DFT results

r2SCAN predicts that a silicon dangling bond back-bonded to three oxygen atoms near the interface of SiO2 with Si(001) (3.1 Å into the amorphous SiO2 from interface 1, total charge 0, reaction: Si• + HF → Si-F + H) (remark: one path at one site in one model; the products have a lower arrangement; not checked against measurements) has a final-state energy relative to the isolated neutral dangling bond and gas-phase HF of -1.20 eV.